First-principles data

According to optB88-vdW, a (110) film of MgYAuCu (about 7 Å thick, with Pd for the outermost Au) (remark: doubtful) has a workfunction of 3.55 eV.